ordered Hf0.5Zr0.5Fe2 [F-43m] by PBE → theoretical density 9.52 g cm⁻³, E_hull (compound itself excluded from the hull) 1 meV per atom, E_coh 5.70 eV/atom, Fermi-level density of states 0.72 per eV per atom
Ca2FeGaO5 [Ima2] by r2SCAN+U → magnetic moment per atom 0.0 μ_B/atom
NaCaZr2F11 [Cm] by r2SCAN → theoretical density 3.23 g cm⁻³, E_coh 5.58 eV/atom
Sc2GeCl2 [R-3m] by rev-vdW-DF2 → energy of exfoliation 13.8 meV Å⁻², monolayer ionization potential 4.57 eV, net magnetic moment per unit area of a freestanding monolayer 0 μB per nm², calculated band gap increase from bulk to freestanding monolayer 0.00 eV, ΔE_vac across an isolated layer 0.00 eV
Ca4FeO5 [Cm] by r2SCAN+U → maximum local moment m_max 3.51 μB, volume magnetization μ0M 0.00 T, min(E_non-FM) − EFM -11 meV per magnetic atom
Se4SCl2 [P1] by r2SCAN+rVV10 → formation enthalpy -0.1 eV/atom
Bi2O2(SO4) [C2/c] by LDA → average volume per atom 13 Å^3/atom
TlAuTe [Cmcm] by r2SCAN+rVV10 → average volume per atom 32 Å^3/atom